rev-vdW-DF2 gives the reaction Ir(C2H4)2(acac)* → Ir(C2H4)(acac)* + C2H4* on Ir(211) precovered with 4.4 Al per nm² (1.82 nm² cell, acac: acetylacetonate) (remark: DFT didn't follow the whole path) a stretched Ir-C bond length in the TS geometry (bond breaking) of 2.96 Å, a magnitude of the TS imaginary frequency with the slab atoms held fixed of 99 cm^-1 and a net adsorbate charge at the transition state from Bader analysis of -2.12 e.